Calculations on C₂₀H₂₂O₆ (space group No. 5) with r²SCAN+rVV10 yield an average atomic basin volume of carbon from Bader analysis of 9.2 Å3, an average atomic basin volume of hydrogen from Bader analysis of 5.8 Å3 and an average atomic basin volume of oxygen from Bader analysis of 14.4 Å3.

With HSE06, we obtain for InGaBi2 (space group I-42d) a calculated Eg of 0.00 eV.